formula & space group & functional & result \\
\hline
Sr2CuFeN2 & P42/mnm & r2SCAN meta-GGA & spin polarisation of a current along its best direction 0.0 %; largest altermagnetic splitting 0.00 eV; mean altermagnetic splitting 0.000 eV; lead of the best altermagnetic order over the best other -23.4 meV per magnetic atom \\
La2Co3I & P-3m1 & r2SCAN meta-GGA & volume 23.9 Å³/atom \\
BaPd$_{2}$PbAs (barium palladium lead arsenide) & I4/mmm, no. 139 & r2SCAN meta-GGA & energy of formation -0.74 eV/atom \\
NaBeN & R-3m & HSE06 hybrid DFT & computed band gap 0.00 eV \\